DFT results

formula & symmetry & system & theory & remark & result \\
\hline
trigonal O1 Ti1 Zr1 & P3m1 & - & r2SCAN & - & average DOS within approximately ±0.4 eV of the Fermi level 0.372 states/eV per atom; shear modulus (VRH average) 103.0 GPa; Hill-averaged Young's modulus 259.1 GPa; C11 321.1 GPa; C12 86.39 GPa; C13 118.9 GPa \\
1T-niobium diselenide & - & substitutional Zr on the Nb site, 11.1% Zr doping & HSE06 & - & average DOS within approximately ±0.4 eV of the Fermi level 0.447 states/eV per atom \\
monoclinic vanadium oxydifluoride & P2_1/c & - & PBEsol & - & average DOS within approximately ±0.4 eV of the Fermi level 0.324 states/eV per atom; spin polarisation in the vicinity of the Fermi level 95.38 %; maximum local spin moment 0.778 Bohr magnetons \\
monoclinic Ca1 O4 Y1 & Cm & substitutional P on the O site (site 2 of 4), 6.25% P doping & PBEsol & - & average DOS within approximately ±0.4 eV of the Fermi level 0.532 states/eV per atom \\
monoclinic S8 Sn1 Ti2 Zr1 & P2/m & substitutional Nb on the Sn site, site fraction 1/4 & rVV10 & - & average DOS within approximately ±0.4 eV of the Fermi level 0.248 states/eV per atom \\
TaPd2Cu & I4/mmm & neutral Pd vacancy, 32-atom cell & r²SCAN+D3(BJ)-ATM & - & average DOS within approximately ±0.4 eV of the Fermi level 0.514 states/eV per atom \\
tetragonal Au3 Bi1 Sr4 & I4/mmm & - & r2SCAN & - & average DOS within approximately ±0.4 eV of the Fermi level 0.462 states/eV per atom \\
Nb2 S8 Sn1 Ti1 & - & 2D sheet & HSE06 & - & average DOS within approximately ±0.4 eV of the Fermi level 0.281 states/eV per atom \\
orthorhombic Ir3 Ni3 Zr2 & Pmmm & substitutional Co on the Ni site (next to 6 Ir, 2 Ni and 4 Zr), site fraction 1/12 & HISS & - & average DOS within approximately ±0.4 eV of the Fermi level 0.485 states/eV per atom \\
trigonal Ge1 Ti2 & P31m & - & r2SCAN & - & average DOS within approximately ±0.4 eV of the Fermi level 0.642 states/eV per atom \\
tetragonal Ag3 Pd12 V1 & P4/mmm & neutral vanadium antisite on the Ag site (site 1 of 2), 32 atoms/cell & r2SCAN & doubtful: the cells may be in different spin or electronic states, so their differences needn't come from the stated change & average DOS within approximately ±0.4 eV of the Fermi level 0.988 states/eV per atom; net magnetic moment of the simulation cell (spin only) 4.178 Bohr magnetons \\
Ba2SrCa & P4mm & neutral Ba interstitial, 32-atom cell & PBEsol & - & average DOS within approximately ±0.4 eV of the Fermi level 1.390 states/eV per atom \\
trigonal Fe2 Te1 & P-3m1 & - & LDA & - & average DOS within approximately ±0.4 eV of the Fermi level 1.091 states/eV per atom; spin polarisation in the vicinity of the Fermi level -30.50 %; maximum local spin moment 2.345 Bohr magnetons \\
Y3Pd2Zn & P-3m1 & - & HSE06 & - & average DOS within approximately ±0.4 eV of the Fermi level 0.532 states/eV per atom \\
tetragonal Cs2 F6 Rb1 Ti1 & I4/m & substitutional Cl on the F site (6-fold site), site fraction 1/18 & optPBE-vdW & - & average DOS within approximately ±0.4 eV of the Fermi level 0.360 states/eV per atom; spin polarisation in the vicinity of the Fermi level 97.89 %; net magnetic moment of the simulation cell (spin only) 2.996 Bohr magnetons; maximum local spin moment 0.913 Bohr magnetons \\
tetragonal Pt9 Sb1 Y2 & P4/mmm & substitutional Zr on the Y site, site fraction 1/4 & HSE06 & - & average DOS within approximately ±0.4 eV of the Fermi level 0.331 states/eV per atom \\